amorphous SiO2 surface with an OH density of 4.1 nm⁻², reaction O-H* + Si(OEt)4 → O-Si(OEt)3* + EtOH (first ligand exchange), 1.45 nm² supercell | r²SCAN+rVV10 (remark: one patch of a glass that a learned potential made) | d(H–O) at the TS (bond formed): 1.15 Å | d(Si–O) at the TS (bond formed): 2.05 Å | TS bond length of the O–H bond that is cleaved: 1.25 Å | TS bond length of the Si–O bond that is cleaved: 1.75 Å | lower bound on ν_imag at the transition state: 801 cm^-1